a-In-Zn-O (cation ratio In:Zn = 5:1), In atom (bonded to 5 O at 2.04 to 2.29 Å), defect-free, melt-quenched sample 7
functional: HSE06 on r2SCAN geometries
remark: such values missed their lab check, which had only other elements; a learned potential made the glass
QCC C_Q for In-115: 231 MHz

amorphous In-Ga-Zn oxide (In:Ga:Zn = 3:2:1), In atom (bonded to 5 O; 2.85 Å from the defect) at interstitial H (charge +1; as a hydroxyl; nearest metals In at 2.5 Å, Zn at 2.5 Å, Zn at 2.8 Å, In at 2.9 Å and In at 3.0 Å)
functional: LAK on r2SCAN geometries
remark: such values missed their lab check, which had only other elements; a learned potential made the glass
QCC C_Q for In-115: -323 MHz

amorphous multicomponent oxide with In, Ga and Zn cations in a mole ratio of 2:3:1, In atom (bonded to 4 O and 1 H; to 4 O without the defect; 2.02 Å from the defect) at interstitial H (charge -1; as H on metal; nearest metals In at 2.0 Å, In at 2.0 Å, Ga at 2.6 Å, Zn at 3.2 Å and In at 3.3 Å)
functional: HSE06 on r2SCAN geometries
remark: such values missed their lab check, which had only other elements; a learned potential made the glass; usually not the lowest form at this charge
QCC C_Q for In-115: -289 MHz

a-In-Ga-O (cation ratio In:Ga = 3:1), In atom (bonded to 5 O; to 6 O without the defect; 3.92 Å from the defect) at interstitial H (charge -1; as a hydroxyl; nearest metals In at 2.4 Å, In at 2.6 Å, In at 2.8 Å, In at 2.8 Å and In at 3.5 Å)
functional: r²SCAN
remark: such values missed their lab check, which had only other elements; a learned potential made the glass; it may ionize in a larger cell; metals trap two of the electrons, and in HSE06 such forms are almost never as stable as charge +1; includes a lasting rearrangement of the glass
QCC C_Q for In-115: -265 MHz
η_Q: 0.20

amorphous In-Ga oxide (In:Ga = 2:1), In atom (bonded to 4 O at 2.04 to 2.08 Å), defect-free, quenched sample 7
functional: HSE06 on r2SCAN geometries
remark: such values missed their lab check, which had only other elements; a learned potential made the glass
QCC C_Q for In-115: -160 MHz

a-In-Zn-O (cation ratio In:Zn = 2:1), In atom (bonded to 6 O; to 5 O without the defect; 3.38 Å from the defect) at an O vacancy holding two H (charge +2; as one H on metal and a hydroxyl; the missing O was bonded to 1 In and 2 Zn; nearest metals Zn at 1.7 Å, In at 2.1 Å, Zn at 2.5 Å, In at 3.4 Å and In at 3.5 Å)
functional: LAK on r2SCAN geometries
remark: such values missed their lab check, which had only other elements; a learned potential made the glass
QCC C_Q for In-115: -284 MHz

amorphous In-Ga-Zn oxide (In:Ga:Zn = 10:1:1), In atom (with a share of the trapped electrons; neighbours O at 2.08, 2.15, 2.16 and 2.20 Å; nearest metal In at 2.96 Å; 2.75 Å from the defect) at an O vacancy (charge 0; the missing O was bonded to 3 In; nearest metals In at 2.1 Å, In at 2.2 Å, In at 2.8 Å, In at 3.6 Å and In at 3.6 Å)
functional: LAK on r2SCAN geometries
remark: such values missed their lab check, which had only other elements; a learned potential made the glass; it may ionize in a larger cell; includes a lasting rearrangement of the glass
QCC C_Q for In-115: 287 MHz
η_Q: 0.38

a-In-Ga-O (cation ratio In:Ga = 1:2), In atom (bonded to 5 O; 3.17 Å from the defect) at interstitial H (charge -1; as H on metal; nearest metals Ga at 1.6 Å, Ga at 2.0 Å, Ga at 2.9 Å, Ga at 3.0 Å and In at 3.1 Å)
functional: HSE06 on r2SCAN geometries
remark: such values missed their lab check, which had only other elements; a learned potential made the glass; usually not the lowest form at this charge
QCC C_Q for In-115: -212 MHz

amorphous In2O3, In atom (neighbours O at 2.10, 2.14, 2.18, 2.27, 2.32 and 2.39 Å; nearest metal In at 3.15 Å; 2.4 Å from the defect) at interstitial H (charge +1; as a hydroxyl; nearest metals In at 2.4 Å, In at 2.7 Å, In at 2.8 Å, In at 2.9 Å and In at 3.7 Å)
functional: HSE06 on r2SCAN geometries
remark: such values missed their lab check, which had only other elements; a learned potential made the glass
QCC C_Q for In-115: -223 MHz
η_Q: 0.43